Task: estimate the AM05 result for GeSn2N4 (P21/m) (+2% uniaxial strain along [001], other dimensions held).
Answer: E(ε) − E(0) 3.494 meV atom⁻¹ and uniaxial stress (tension positive) 3.595 GPa

Q: What does PW91 give for cubic SrTiO3 (Pm-3m) (-2% uniaxial strain along [110])?
A: The E(ε) − E(0) is 4.414 meV atom⁻¹ and the uniaxial stress (tension positive) is -5.608 GPa.

Task: estimate the PBE0 result for AlB2N2P (P-6m2, no. 187) (under 1 GPa pressure).
Answer: calculated band gap 0.91 eV

Task: estimate the DFT-PBEsol result for InCl (Cmcm, no. 63) (-1.2% uniaxial deformation along [010]) (remark: without LO-TO splitting).
Answer: highest phonon wavenumber at q = 0 (without LO–TO splitting) 135 cm-1

Task: estimate the DFT (LDA) result for NaAgCl2 (P-3m1, no. 164) ((0001) in-plane biaxial strain of -1.5%).
Answer: effective mass of electrons 0.37 mₑ

Task: estimate the DFT-PBE result for NiPt2 (Fm-3m, no. 225).
Answer: mass per unit volume 15.57 g/cm^3, mean nearest-neighbor separation 2.496 Å, a-axis lattice constant 5.763 Å and avg. NN distance at the Pt site (4 neighbors) 2.496 Å

Q: What does DFT-PBE give for Al3NPAs (P3m1, no. 156)?
A: The mean atomic volume is 18.0 Å³/atom.

Task: estimate the DFT-r2SCAN result for Pb3Ti2SnO9 (Cm, no. 8) (strained +1.5% in shear between [001] and [010]).
Answer: mean nearest-neighbor separation 2.026 Å, minimum first-shell coordination distance d_min of Pb 2.445 Å and longest Pb bond length in the first coordination shell 3.089 Å

Q: What does DFT (LDA) give for rock-salt CsBr (Fm-3m) (at 2 GPa)?
A: The mean atomic volume is 40.2 Å³/atom.

Task: estimate the DFT-PBEsol result for Fe7PtPd6 (P4/mmm) (+1.5% biaxial strain in the (001) plane).
Answer: density of states N(E) averaged over approximately EF ± 0.4 eV 0.789 states/eV per atom, DOS spin polarization near EF -61.45 %, maximum local spin moment 2.933 μB, E(ε) − E(0) 5.018 meV atom⁻¹ and average in-plane stress (tensile positive) 3.895 GPa

Q: What does DFT-r2SCAN give for Mg2CdZnO4 (P4/mmm, no. 123)?
A: The mean atomic volume is 10.6 Å³/atom.

Q: What does DFT-PBE give for CrF3 (R-3c) (remark: doubtful)?
A: The effective mass of electrons is 2.75 mₑ.

Task: estimate the PBE0@PBE result for In2AlGaO6 (R3).
Answer: calculated band gap 4.22 eV

Q: What does Stillinger-Weber (force field) give for ZnCdSSe (Pm, no. 6) (-1% uniaxial deformation along [010])?
A: The mean atomic volume is 23.6 Å³/atom.

Task: estimate the DFT-PBE result for TiMoN2 (P-6m2, no. 187).
Answer: density of states N(E) averaged over approximately EF ± 0.2 eV 0.601 states/eV per atom and average Fermi velocity 2.511 10⁵ m/s

Task: estimate the PBE+D3(BJ) result for TiW2NbS8 (P3m1) (+1% biaxial strain in the (0001) plane).
Answer: mean atomic volume 18.2 Å³/atom